## Si2CGe (Pmn21), (100) facet, 8.4 Å thick film
DFT-r2SCAN results
CBM depth below vacuum: 4.60 eV

## Al2In4Te3Se3, atomically thin sheet
DFT-r2SCAN results
remark: doubtful
CBM depth below vacuum: 3.80 eV

## aluminium phosphide, atomically thin sheet
DFT-PBE results
CBM depth below vacuum: 2.99 eV

## tantalum(V) oxide (Cmmm), (010) facet, 12.9 Å thick film
DFT-PBE results
CBM depth below vacuum: 4.57 eV
lab value: Ta2O5 (phase not stated): electron affinity 3.3 eV

## InSb3Se3Te3, atomically thin sheet
rev-vdW-DF2 results
remark: doubtful
CBM depth below vacuum: 4.91 eV

## baddeleyite (zirconium oxide), (001) facet, 5.2 Å thick film
DFT-PBEsol results
CBM depth below vacuum: 3.19 eV
lab value: ZrO2 (phase not stated): electron affinity 2.5 eV

## Sb2SeTe2 (R3m), atomically thin sheet, number of layers: 3
DFT-HSE06 results
remark: doubtful
CBM depth below vacuum: 5.25 eV

## InGaSSe (R3m), atomically thin sheet, 1 ML
PBE0@PBE results
CBM depth below vacuum: 3.87 eV

## SnSeS, (110) film, about 8 Å thick ({100} on the underlying cubic axes)
DFT-PBEsol results
CBM depth below vacuum: 5.14 eV

## beryllium chloride (P-3m1), atomically thin sheet, 1 ML
HSE06@PBE results
CBM depth below vacuum: 1.21 eV

## HfSiO4 (I41/amd), (110) surface, 9.4 Å film
DFT (LDA) results
CBM depth below vacuum: 3.94 eV

## AlAs (Pa-3), (001) surface, 7.0 Å film
DFT (LDA) results
CBM depth below vacuum: 4.12 eV
lab value: AlAs (F-43m): electron affinity 3.5 eV (300 K)